Computed values

According to r²SCAN, Cs₂LiAlCl₆ [No. 225] (remark: doubtful) has a hole effective mass mh* harmonically averaged over directions of 1.519 m₀. At the r²SCAN level, Ga₃AlSb₂As₂ [No. 6] shows a hole effective mass mh* harmonically averaged over directions of 0.135 m₀, a frequency of the highest optical mode at Γ in the computed cell of 336.1 1/cm and a mixing enthalpy with respect to Pm Ga₃AlAs₄ and Pm Ga₃AlSb₄ of 23.61 meV per atom.